Calculated properties

Within r²SCAN, monoclinic Ag3Pd3Sn2 (No. 6) is found to have a computed band gap Eg of 0.00 eV.
Experimentally, IrP2 (P21/c) has an optical gap of 1.1 eV (arsenopyrite, single crystal, 295 K, contains 0.24 wt% Sn and 0.006 wt% Cu, optical absorption). monoclinic iridium diphosphide (IrP2) (No. 14) was studied in GGA-PBEsol, where its computed band gap Eg equals 0.73 eV.